Computed values

Ga2Al3Sb5 (C2) / PET-MAD-S 1.6 (machine-learned potential) / formation energy from the elements: -0.25 eV/atom